clean Ir(111), P atom (bonded to 3 Cl, and to Ir of the surface) of intact adsorbed PCl3, adsorbate coverage of 0.98 per nm² by r²SCAN ΔSCF on r²SCAN+rVV10 geometries (remark: not checked against measurements; at best metastable, as a reacted form is lower) -> XPS chemical shift of P 2p3/2 vs. P bonded to 3 Cl in PCl3(g) (adsorbate-free surface work function added) -1.89 eV, P 2p3/2 binding-energy shift excluding final-state relaxation, with the pre-adsorption surface work function added (reference: P bonded to 3 Cl in gas-phase PCl3) 1.34 eV, final-state (FS) term of the P 2p3/2 CLS (ref. P bound to 3 Cl in PCl3 gas, adsorbate-free surface WF added) -3.23 eV
non-passivated (11-20) surface of 4H-SiC, P atom (in PH2; bonded to 2 H, and to C of the surface) of reacted PH3 (split into PH2 (on C) and H (on Si)), adsorbate coverage of 0.93 per nm² by HSE06 ΔSCF on r²SCAN+rVV10 geometries (remark: not checked against measurements; other products may be lower) -> P 2p3/2 chemical shift referenced to the phosphorus atom bonded to 3 H in the free PH3 molecule -0.39 eV
bare, unpassivated (0001) surface of the α polymorph of Al2O3, P atom (bonded to 3 Cl, and to Al of the surface) of intact adsorbed PCl3, adsorbate coverage of 0.73 per nm² by HSE06 ΔSCF on r²SCAN+rVV10 geometries (remark: not checked against measurements; at best metastable, as a reacted form is lower; less sure, as electrons probably drifted into a level that the hole pulls down) -> P 2p3/2 chemical shift referenced to the phosphorus atom bonded to 3 Cl in the free PCl3 molecule -0.23 eV
amorphous SiO2 with 4.1 OH per nm², P atom (in ClOP; bonded to O and Cl, and to 2 O of the surface) of the adsorbed product of the step O-H* + O-POCl2* → (O)2POCl* + HCl (earlier: POCl3 binds at O-H and loses Cl as HCl), coverage 0.69 per nm² by PBEsol ΔSCF on r²SCAN+rVV10 geometries (remark: not checked against measurements; one small patch, and a learned potential made the glass; the surface is metastable, as it has a lower form; the product may have lower forms) -> P 2p3/2 core-level binding energy shift ΔE_B referenced to P coordinated by O and 3 Cl in the free POCl3 molecule -0.35 eV
OH-terminated m-ZrO2(-111) (4.5 bridging OH nm⁻²), P atom (in ClP; bonded to Cl, and to 2 O of the surface) of reacted PCl3 (split into ClP (on O) and 2 × Cl (on Zr)), adsorbate coverage of 0.75 per nm² by r²SCAN ΔSCF on r²SCAN+rVV10 geometries (remark: not checked against measurements; other products may be lower) -> P 2p3/2 chemical shift referenced to the phosphorus atom bonded to 3 Cl in the free PCl3 molecule -2.40 eV, P 2p3/2 CLS in the initial-state approximation, relative to P bonded to 3 Cl in an isolated PCl3 molecule -1.04 eV, final-state effect on the P 2p3/2 core-electron binding energy shift from P bonded to 3 Cl in gaseous PCl3 -1.36 eV